Calculated properties

[hybrid DFT (HSE06)] magnesium technetium oxide (Mg2TcO4) [Imma, orthorhombic]: calculated least direct gap = 3.16 eV, density = 4.54 g/cm³
[PBE+U] zinc cobalt oxide (ZnCo2O3) [Cc, monoclinic]: calculated least direct gap = 1.28 eV
[DFT-PBE] ordered Cs0.5Na0.5FeO2 [P21, monoclinic]: calculated least direct gap = 1.66 eV
[DFT (r2SCAN)] yttrium hafnium fluoride (YHfF7) [P21/m, monoclinic]: calculated least direct gap = 7.62 eV
[DFT (r2SCAN)] barium aluminum fluoride (BaAlF5) [P21/m, monoclinic]: calculated least direct gap = 8.16 eV
[hybrid DFT (HSE06)] Sr4ScSbS4 [I4/m]: calculated least direct gap = 1.77 eV
[hybrid DFT (HSE06)] Tl2C2O5 [C2]: calculated least direct gap = 4.72 eV
[hybrid DFT (HSE06)] K1 La1 O4 [I-42d, tetragonal]: calculated least direct gap = 5.42 eV
[DFT (r2SCAN)] ZnB2S4 [I-4]: calculated least direct gap = 3.10 eV
[DFT (r2SCAN)] rubidium manganese sulfide (Rb2MnS6) [R-3, rhombohedral]: calculated least direct gap = 0.85 eV
[hybrid DFT (HSE06)] Ba2TiO4 [Cmcm]: calculated least direct gap = 3.84 eV
[hybrid DFT (HSE06)] mercury chloride (HgCl) [Fdd2, orthorhombic]: calculated least direct gap = 3.66 eV